{"compound": "dried amorphous SiO2, with strained, exposed Si and 1.4 free OH per nm²", "system": "Ta atom (in C8H24N4Ta; bonded to 4 N, and to O of the surface) of reacted Ta(NMe2)5 (split into C8H24N4Ta (on O) and C2H6N (on Si)), coverage 0.69 per nm²", "method": "r2SCAN ΔSCF on r2SCAN+rVV10 geometries", "remark": "its lab check passed, but had no case like this; one small patch, and a learned potential made the glass; the surface is metastable, as it has a lower form; its calibration, in a metal, may not carry over; other products may be lower; less sure for a transition metal in a compound", "core-level Ta 4f7/2 binding energy (from the vacuum level of the adsorbate-free surface, calibrated to one measured line) [eV]": 30.20}
{"compound": "clean, distorted cubic TaN(100) surface", "system": "surface Ta atom (bonded to 5 N, and to F of the adsorbate; 0.5 Å below the adsorbate-free surface's top heavy atom; one of 2 alike) beside reacted NF3 (split into N (on Ta) and 3 × F (on Ta)), adsorbed at a surface density of 0.65 × 10¹⁴ per cm²", "method": "r2SCAN ΔSCF on r2SCAN+rVV10 geometries", "remark": "its lab check passed, but had no case like this; the thin slab distorts; the surface is metastable, as it has a lower form; the slab is probably too thin, so it may be 0.4 eV off; its calibration, in a metal, may not carry over; other products may be lower", "core-level Ta 4f7/2 binding energy (from the Fermi level, calibrated to one measured line) [eV]": 24.34}